DFT results

According to r2SCAN+rVV10, the etch reaction HfO2(s) + 4 Hhfac(g) → Hf(hfac)4(g) + 2 H2O(g) of HfO2(s) (space group P21/c) has an overall reaction energy per atom removed of -0.71 eV. At the HSE06-D3(BJ)//r2SCAN+rVV10 level, the reaction Zr* + 4 F* + 2 CH4(g) → Zr vacancy + ZrF2(CH3)2(g) + 2 HF(g) at a top Zr atom (originally bonded to 6 F) on β-phase ZrF4(-111) (1.80 nm² slab cell) (remark: r2SCAN+rVV10 missed its lab check on which materials etch) shows an overall reaction energy per atom removed of 7.04 eV. At the rev-vdW-DF2//r2SCAN+rVV10 level, the reaction La* + 3 F* + en(g) → La vacancy + LaF3(en)(g) (en = ethylenediamine) at a top La atom (originally bonded to 9 F) on LaF3(0001) (1.33 nm² slab cell) (remark: not checked against measurements) shows an overall reaction energy per atom removed of 3.84 eV. According to r2SCAN+rVV10, the reaction Hf* + 4 F* + 3 NH3(g) → Hf vacancy + HfF(NH2)3(g) + 3 HF(g) at a top Hf atom (originally bonded to already come out onto the surface, 6.3 Å from its site, and has 6 F) on F-covered monoclinic HfO2(-111), 18.3 F atoms/nm² (reconstructed surface, 1.31 nm² cell) (remark: this method missed its lab check on which materials etch; the surface has many rebuilt forms, and lower ones may exist; the surface is metastable, as it has a lower form) has an overall reaction energy per atom removed of 6.53 eV. According to RPBE//r2SCAN+rVV10, the reaction Ni* + 2 Cl* + Hdmae(g) → Ni vacancy + NiCl(dmae)(g) + HCl(g) (dmae = 2-dimethylaminoethoxide) at a top Ni atom (originally bonded to 5 Cl) on NiCl2(10-14) (1.44 nm² cell) (remark: r2SCAN+rVV10 missed its lab check on which materials etch) has an overall reaction energy per atom removed of 1.40 eV. According to rev-vdW-DF2//r2SCAN+rVV10, the etch reaction MnCl2(s) + TMEDA(g) → MnCl2(TMEDA)(g) (TMEDA = tetramethylethylenediamine) of bulk MnCl2 (space group R-3m) (remark: only r2SCAN+rVV10 has a lab check's verdict) has an overall reaction energy per atom removed of 0.04 eV. According to r2SCAN+rVV10, the reaction Cu* + 2 Cl* + CH3CN(g) → Cu vacancy + CuCl2(CH3CN)(g) at a top Cu atom (originally bonded to 4 Cl) on CuCl2(001) (1.67 nm² cell) (remark: not checked against measurements; a lower magnetic state may exist) has an overall reaction energy per atom removed of 2.59 eV. At the r2SCAN+rVV10 level, the reaction Hf* + 4 F* + 3 Al(CH3)3(g) → Hf vacancy + HfF(CH3)3(g) + 3 AlF(CH3)2(g) at a top Hf atom (originally bonded to 6 F) on amorphous form of HfF4 (1.39 nm² slab cell) (remark: this method missed its lab check on which materials etch; one site of one small amorphous model) shows an overall reaction energy per atom removed of 3.72 eV. At the RPBE//r2SCAN+rVV10 level, the reaction Li* + F* + SiCl4(g) → Li vacancy + LiCl(g) + SiFCl3(g) at a top Li atom (originally bonded to 5 F) on LiF(100) (1.18 nm² slab cell) (remark: r2SCAN+rVV10 missed its lab check on which materials etch) shows an overall reaction energy per atom removed of 2.48 eV. At the RPBE//r2SCAN+rVV10 level, the reaction Ga* + 3 F* + Hacac(g) → Ga vacancy + GaF2(acac)(g) + HF(g) at a top Ga atom (originally bonded to 5 F) on amorphous GaF3 (1.39 nm² cell) (remark: r2SCAN+rVV10 missed its lab check on which materials etch; one site of one small amorphous model) shows an overall reaction energy per atom removed of 0.96 eV. At the rev-vdW-DF2//r2SCAN+rVV10 level, the reaction Pb* + 2 F* + 2 Hhfac(g) → Pb vacancy + Pb(hfac)2(g) + 2 HF(g) at a top Pb atom (originally bonded to 7 F) on β-phase PbF2(111) (1.35 nm² slab cell) (remark: r2SCAN+rVV10 missed its lab check on which materials etch; the vacancy's form may be peculiar to r2SCAN+rVV10) shows an overall reaction energy per atom removed of 2.68 eV. According to ωB97M-V//r2SCAN+rVV10, the reaction Al* + 3 F* + 2 Sn(acac)2(g) → Al vacancy + AlF(acac)2(g) + 2 SnF(acac)(g) at a top Al atom (originally bonded to 5 F) on α-AlF3(01-12), 5c site (1.92 nm² slab cell) (remark: r2SCAN+rVV10 missed its lab check on which materials etch) has an overall reaction energy per atom removed of 3.99 eV. At the RPBE//r2SCAN+rVV10 level, the reaction Ga* + 3 F* + 3 HCOOH(g) → Ga vacancy + Ga(HCOO)3(g) + 3 HF(g) at a top Ga atom (originally bonded to 3 F and 2 O) on fluorinated β-Ga2O3(010) with 11.6 F/nm² (1.37 nm² slab cell) (remark: r2SCAN+rVV10 missed its lab check on which materials etch; the surface is metastable, as it has a lower form) shows an overall reaction energy per atom removed of 2.11 eV. According to ωB97M-V//r2SCAN+rVV10, the etch reaction 1/2 In2O3(s) + 3 HCl(g) + 2 CO(g) → InCl3(CO)2(g) + 1.5 H2O(g) of In2O3(s) (space group Ia-3) (remark: only r2SCAN+rVV10 has a lab check's verdict) has an overall reaction energy per atom removed of -0.77 eV. According to rev-vdW-DF2//r2SCAN+rVV10, the reaction Zr* + 4 F* + 3 HI(g) → Zr vacancy + ZrFI3(g) + 3 HF(g) at a top Zr atom (originally bonded to 6 F) on β-phase ZrF4(100) (1.54 nm² slab cell) (remark: r2SCAN+rVV10 missed its lab check on which materials etch) has an overall reaction energy per atom removed of 3.60 eV. At the HSE06-D3(BJ)//r2SCAN+rVV10 level, the reaction Al* + 3 F* + 2 HI(g) → Al vacancy + AlFI2(g) + 2 HF(g) at a top Al atom (originally bonded to 3 O and 3 F) on fluorinated α-Al2O3(0001), with 15.3 F per nm² (1.37 nm² cell) (remark: r2SCAN+rVV10 missed its lab check on which materials etch) shows an overall reaction energy per atom removed of 5.01 eV. At the rev-vdW-DF2//r2SCAN+rVV10 level, the reaction Ru* + 2 HCl(g) + 3 CO(g) → RuCl2(CO)3(g) + H2(g) at the added Ru atom (originally bonded to 3 Ru) on Ru(0001) carrying one adatom (1.57 nm² slab cell) (remark: not checked against measurements; its electronic state is in doubt) shows an overall reaction energy per atom removed of -3.96 eV. At the r2SCAN+rVV10 level, the reaction Sn* + 4 F* + 3 Hhfac(g) → Sn vacancy + SnF(hfac)3(g) + 3 HF(g) at a top Sn atom (originally bonded to 6 F) on SnF4(001) (1.65 nm² slab cell) (remark: this method missed its lab check on which materials etch) shows an overall reaction energy per atom removed of 4.02 eV. At the ωB97M-V//r2SCAN+rVV10 level, the reaction Ni* + 2 F* + Sn(acac)2(g) → Ni vacancy + NiF(acac)(g) + SnF(acac)(g) at a top Ni atom (originally bonded to 5 F) on NiF2(110) (1.20 nm² slab cell) (remark: r2SCAN+rVV10 missed its lab check on which materials etch) shows an overall reaction energy per atom removed of 4.64 eV. According to RPBE//r2SCAN+rVV10, the etch reaction ZnF2(s) + 2 H2(g) → ZnH2(g) + 2 HF(g) of ZnF2(s) (space group P42/mnm) (remark: only r2SCAN+rVV10 has a lab check's verdict) has an overall reaction energy per atom removed of 2.15 eV. At the ωB97M-V//r2SCAN+rVV10 level, the etch reaction SnO2(s) + 4 HCOOH(g) → Sn(HCOO)4(g) + 2 H2O(g) of SnO2(s) (space group P42/mnm) (remark: only r2SCAN+rVV10 has a lab check's verdict) shows an overall reaction energy per atom removed of 0.58 eV. At the HSE06-D3(BJ)//r2SCAN+rVV10 level, the etch reaction ZnCl2(s) + 2 N2H4(g) → ZnCl2(N2H4)2(g) of ZnCl2(s) (space group Pna21) (remark: only r2SCAN+rVV10 has a lab check's verdict) shows an overall reaction energy per atom removed of -0.38 eV. At the RPBE//r2SCAN+rVV10 level, the etch reaction Cu(s) + 2 HCl(g) + 2 PMe3(g) → CuCl2(PMe3)2(g) + H2(g) of Cu bulk (space group Fm-3m) (remark: only r2SCAN+rVV10 has a lab check's verdict) shows an overall reaction energy per atom removed of -0.90 eV. According to HSE06-D3(BJ)//r2SCAN+rVV10, the reaction Y* + 3 F* + 2 C2H6(g) → Y vacancy + YF(C2H5)2(g) + 2 HF(g) at a top Y atom (originally bonded to 8 F) on YF3(010) (1.66 nm² slab cell) (remark: r2SCAN+rVV10 missed its lab check on which materials etch) has an overall reaction energy per atom removed of 11.22 eV.